DFT results

Calculations on an SnS-type monolayer of SnTe (at -1% biaxial strain, in a form that is relaxed from a start with the two planes slid opposite ways, and the metals close together between the chalcogens, on the polar form's lattice) with DFT-LDA (remark: not checked against measurements; it has no polar well) yield an energy relative to the polar phase of 238.84 meV per 4-atom cell. Calculations on an SnS-type monolayer of SnS (at +2% strain along the zigzag axis with the other axis held, in a form that is relaxed from a start with the two planes slid opposite ways, and the metals close together between the chalcogens, on the polar form's lattice) with DFT-LDA (remark: not checked against measurements; the polar form has no barrier to reversal) yield an energy relative to the polar phase of 485.42 meV per 4-atom cell. With r2SCAN+rVV10, we obtain for a SnS-type PbSnSeTe monolayer with Sn and Te on top and Pb and Se on the bottom (second-lowest form kept from a search in a 2×2 cell, on the polar form's lattice, space group P4mm) (remark: not checked against measurements; only roughly relaxed, and may have returned to the polar or another known form) an energy relative to the polar phase of 3.00 meV per 4-atom cell, an absolute electrostatic potential step across it of 0.51 V and a thickness d (outermost atomic plane to outermost atomic plane) of 2.97 Å. With r2SCAN+rVV10, we obtain for a monolayer of SnS-type PbSnS2 whose upper sublayer holds Sn and S and whose lower sublayer holds Pb and S (lowest-energy configuration from a 2 × 2 cell search at the polar-phase lattice constants, P1) (remark: not checked against measurements; only roughly relaxed, and may have returned to the polar or another known form) an energy relative to the polar phase of 0.00 meV per 4-atom cell, an absolute electrostatic potential step across it of 0.89 V and a thickness d (outermost atomic plane to outermost atomic plane) of 2.92 Å. With r2SCAN+rVV10, we obtain for a Janus monolayer of SnS-type Ge2SSe with the GeS half above and the GeSe half below (zero-polarization structure, full cell relaxation) (remark: not checked against measurements; the gap closes away from the polar form, so it's sensitive to the k-mesh) an energy relative to the polar phase of 209.12 meV per 4-atom cell. With DFT (r2SCAN), we obtain for an SnS-type monolayer of SiGeSe2 (Si and Se above, Ge and Se below) (in a form with no polar shift, on its own relaxed lattice) (remark: not checked against measurements; the gap closes away from the polar form, so it's sensitive to the k-mesh) an energy relative to the polar phase of 257.92 meV per 4-atom cell. Calculations on a Janus monolayer of SnS-type Sn2SeTe with the SnSe half above and the SnTe half below (zero-polarization structure, full cell relaxation) with DFT-LDA (remark: not checked against measurements) yield an energy relative to the polar phase of 8.26 meV per 4-atom cell. With r2SCAN+rVV10, we obtain for an SnS-type monolayer of GeS (in a form that is relaxed from a start with the two planes slid opposite ways, and the metals close together between the chalcogens, on the polar form's lattice) (remark: not checked against measurements) an energy relative to the polar phase of 54.77 meV per 4-atom cell. Calculations on a Janus monolayer of SnS-type Si2SeTe with the SiSe half above and the SiTe half below (zigzag-polarized form, at the polar phase's lattice) with r2SCAN+rVV10 (remark: not checked against measurements; the gap closes away from the polar form, so it's sensitive to the k-mesh) yield an energy relative to the polar phase of 356.87 meV per 4-atom cell.